DFT results

| Formula | Space group | Theory | Result |
|---|---|---|---|
| Sr3Hf3Sb2P4 | #2 | HSE06 | near-Fermi-level density of states (DOS, window half-width ≈ 0.4 eV) 0.118 states/eV per atom; G_VRH 45.85 GPa; Young's modulus (Voigt–Reuss–Hill average) 112.7 GPa; VRH Poisson's ratio 0.229; longitudinal wave speed cL in a polycrystal 4.501 km/s; transverse wave speed cT in a polycrystalline solid 2.668 km/s |
| Ca2SnS3 | #164 | PBEsol | Debye characteristic temperature from elastic data 374.4 K |